Simulation summary

Formula & Space group & System & Functional & Remark & Result \\
\hline
Ni₃Cu₂Al₅ & P4/mmm, no. 123 & +1.5% uniaxial strain along [110] & DFT (PBEsol) & doubtful & strain-induced change in total energy 1.550 meV/atom \\
Ta2Nb3C2N3 & Amm2 & +2% biaxial strain in the (001) plane, other dimensions held & PET-MAD-S 1.6 (machine-learned potential) & - & strain-induced change in total energy 18.74 meV/atom; average in-plane stress (tensile positive) 13.04 GPa \\